Within r2SCAN+rVV10, the band of the Si-O stretch of OH bonded to Si (mixed with the bend of OH bonded to Si; motion of the slab's own bonds; the lower in wavenumber of 2 such; 3 modes per cell) at the reacting site before the step O-SiMe3* + [AlMe2(OiPr)]2 → O-Al2Me3(OiPr)2* + SiMe4 (earlier: SiMe3(NMe2) binds at O-H and loses NMe2 as HNMe2) on α-cristobalite SiO2(101) with 4.9 single silanols per nm² (1.6 nm² cell) (remark: such values missed their lab check in r2SCAN+rVV10) is found to have a harmonic wavenumber of the band's lowest mode of 893 cm-1 and a harmonic wavenumber of the band's highest mode of 912 cm-1.
Within r2SCAN+rVV10, the band of the C-H stretch of CH3 bonded to Mo and Si (the lower in wavenumber of 2 such; 2 modes per cell) at the reacting site after the step SiMe3(NMe2) → SiMe3* + NMe2* on clean (110) surface of molybdenum (1.1 nm² cell) (remark: such values missed their lab check in r2SCAN+rVV10; the product may have lower forms) is found to have a harmonic wavenumber of the band's lowest mode of 2603 cm-1 and a harmonic wavenumber of the band's highest mode of 2608 cm-1.
The band of the bend of CH bonded to two C (the 5th highest in wavenumber of 9 such; 2 modes per cell) at the reacting site after the step N-H* + SiPh(OMe)3 → N-SiPh(OMe)2* + MeOH on β-Si3N4(0001) with 6.0 NH2 and 6.0 NH per nm² (1.5 nm² cell) was studied in r2SCAN+rVV10 (remark: such values missed their lab check in r2SCAN+rVV10; the product may have lower forms), where its harmonic wavenumber of the band's lowest mode equals 989 cm-1 and its harmonic wavenumber of the band's highest mode equals 1004 cm-1.